Computed values

HISS run on O vacancy in the interfacial region between Al2O3 and the As-terminated GaAs(001) substrate, 5.9 Å deep in a-Al2O3 from interface 1 (top As-terminated (001) surface of GaAs), 3-fold Al-coordinated site (remark: one site in one model; one charge is only metastable; includes a wider rearrangement of the stack; not converged with the cell's size; a lower structure may be missing; the same calculation in HSE06 missed its lab check) finished: ε(+2/0) − E_VBM, GaAs = -0.54 eV